{"formula": "Cu3 Ni1", "sg": "Pm-3m", "case": "point defect Cl_i", "xc": "r²SCAN", "binding energy of an extra chlorine atom to the host lattice [eV]": -3.55, "volume occupied by a single inserted Cl atom [Å3]": 24.8, "net spin moment change of the simulation cell after inserting one chlorine atom [μ_B]": 0.00}
{"formula": "Bi1 Ge5 La8", "sg": "I-4", "case": "point defect Cl_i", "xc": "r²SCAN", "binding energy of an extra chlorine atom to the host lattice [eV]": 1.41, "volume occupied by a single inserted Cl atom [Å3]": 28.6, "net spin moment change of the simulation cell after inserting one chlorine atom [μ_B]": 1.6}
{"formula": "Al8 Ge1", "sg": "I4/mmm", "case": "point defect Cl_i", "xc": "r²SCAN", "remark": "sensitive to the k-mesh", "binding energy of an extra chlorine atom to the host lattice [eV]": -1.98}
{"formula": "Hf8 N5", "sg": "P-4m2", "case": "point defect Cl_i", "xc": "r²SCAN", "binding energy of an extra chlorine atom to the host lattice [eV]": -0.64, "volume occupied by a single inserted Cl atom [Å3]": 10.3, "net spin moment change of the simulation cell after inserting one chlorine atom [μ_B]": 0.00}
{"formula": "Ba2 Nb5 O9", "sg": "P4/mmm", "case": "point defect Cl_i", "xc": "r²SCAN", "remark": "with one O atom pushed out of its site, with the framework broken", "binding energy of an extra chlorine atom to the host lattice [eV]": -1.20}
{"formula": "Ir1 Zn15", "sg": "P-6m2", "case": "point defect Cl_i", "xc": "r²SCAN", "remark": "for that concentration alone, with the framework broken", "binding energy of an extra chlorine atom to the host lattice [eV]": 0.43}
{"formula": "Al3 C8 V12", "sg": "P63/mcm", "case": "point defect Cl_i", "xc": "r²SCAN", "binding energy of an extra chlorine atom to the host lattice [eV]": -2.48, "volume occupied by a single inserted Cl atom [Å3]": 15.7, "net spin moment change of the simulation cell after inserting one chlorine atom [μ_B]": 0.00}
{"formula": "C6 Ti5 V1", "sg": "C2/m", "case": "point defect Cl_i", "xc": "r²SCAN", "remark": "with one C atom pushed out of its site, with the framework broken", "binding energy of an extra chlorine atom to the host lattice [eV]": -3.42}
{"formula": "Hf3 N2 Zn1", "sg": "P63/mmc", "case": "point defect Cl_i", "xc": "r²SCAN", "remark": "for that concentration alone, with the framework broken", "binding energy of an extra chlorine atom to the host lattice [eV]": 2.73}
{"formula": "Al6 Fe1", "sg": "Cmcm", "case": "point defect Cl_i", "xc": "r²SCAN", "binding energy of an extra chlorine atom to the host lattice [eV]": -1.95, "volume occupied by a single inserted Cl atom [Å3]": 21.9, "net spin moment change of the simulation cell after inserting one chlorine atom [μ_B]": 0.00}
{"formula": "N3 Y2 Zr2", "sg": "C2/m", "case": "point defect Cl_i", "xc": "r²SCAN", "remark": "with one N atom pushed out of its site, with the framework broken", "binding energy of an extra chlorine atom to the host lattice [eV]": 1.26}
{"formula": "Gd3Ga5O12", "sg": "Ia-3d", "case": "interstitial Cl", "xc": "r²SCAN", "remark": "with one O atom pushed out of its site, with the framework broken", "binding energy of an extra chlorine atom to the host lattice [eV]": -4.21}